Simulation summary

- TaMoSe4 (space group Pm), ultrathin sheet, 2 layers: DFT-LDA electronic density of states near the Fermi level (within about 0.2 eV) 0.570 states/eV per atom
- NiTi martensite(001) surface, 13.9 Å film: r²SCAN electronic density of states near the Fermi level (within about 0.2 eV) 0.575 states/eV per atom
- YbAuIn2(001) surface (space group Cmcm), 11.3 Å film: HSE (remark: doubtful) electronic density of states near the Fermi level (within about 0.2 eV) 0.506 states/eV per atom
- CoPt4(10-11) surface (space group R-3m), 9.4 Å film: GGA-PBEsol electronic density of states near the Fermi level (within about 0.2 eV) 1.358 states/eV per atom, spin polarization near EF -12.19 %, maximum local spin moment 2.052 μ_B
- ScAgGa(10-10) surface (space group P-62m), 6.4 Å film: GGA-PBEsol electronic density of states near the Fermi level (within about 0.2 eV) 0.969 states/eV per atom
- HfVSe4 (space group P21/m), ultrathin sheet, 1 layer: HSE06+D3(BJ) (remark: doubtful: the cells may be in different spin or electronic states, so their differences needn't come from the stated change) electronic density of states near the Fermi level (within about 0.2 eV) 0.114 states/eV per atom, spin polarization near EF 24.31 %, maximum local spin moment 1.403 μ_B
- NbZnGa(100) surface (space group P4/nmm), 3.7 Å film: r²SCAN+SOC (remark: doubtful) electronic density of states near the Fermi level (within about 0.2 eV) 0.644 states/eV per atom
- WIr3(100) surface (space group Pmmn), 8.7 Å film: r²SCAN electronic density of states near the Fermi level (within about 0.2 eV) 0.705 states/eV per atom
- CaMn2Sb2(11-20) surface (space group P-3m1), 6.3 Å film: DFT-LDA (remark: not the ground state) electronic density of states near the Fermi level (within about 0.2 eV) 0.722 states/eV per atom, spin polarization near EF -7.87 %, maximum local spin moment 3.110 μ_B
- HfZr2Ti2N5 (space group I4mm), (110) surface, 4.4 Å film: r²SCAN electronic density of states near the Fermi level (within about 0.2 eV) 0.511 states/eV per atom
- Sc2IrPt(110) surface (space group P4/mmm), 6.8 Å film: GGA-PBEsol (remark: doubtful) electronic density of states near the Fermi level (within about 0.2 eV) 0.619 states/eV per atom
- Ru2CoCuAl4, (110) surface slab, about 8 Å thick: GGA-PBEsol electronic density of states near the Fermi level (within about 0.2 eV) 0.641 states/eV per atom, maximum local spin moment 0.000 μ_B
- HfNbCSn (space group P63mc): mBEEF electronic density of states near the Fermi level (within about 0.2 eV) 0.516 states/eV per atom
- Ni3C(11-20) surface (space group P6322), 4.5 Å film: HISS electronic density of states near the Fermi level (within about 0.2 eV) 0.395 states/eV per atom
- CaFeO2Cl(100) surface (space group C2/m), 18.7 Å film: GGA-PBEsol (remark: not the ground state) electronic density of states near the Fermi level (within about 0.2 eV) 0.411 states/eV per atom, spin polarization near EF -53.48 %, maximum local spin moment 3.111 μ_B
- Zr2MnCu (space group P4/mmm): PBEsol+SOC electronic density of states near the Fermi level (within about 0.2 eV) 0.914 states/eV per atom